Simulation summary

When one Cl atom replacing one O atom in a-InGaZnO₄ at a reduced density of 4.75 g/cm³ (E_F = E_CBM, μ referenced to ½Cl₂ and ½O₂) is calculated with r²SCAN (remark: a learned potential made the glass; not checked against measurements), the standard deviation of the site-dependent formation energy for the charge state q = +1 is 0.44 eV.